formula	symmetry	system	measured	theory	magnetization M [μB per atom]
Co2B	I4/mcm	+1% uniaxial strain along [110]	unstrained Co2B (Al2Cu type, I4/mcm): saturation moment per atom = 0.507 μB (bulk magnetic measurements)	PBEsol	0.60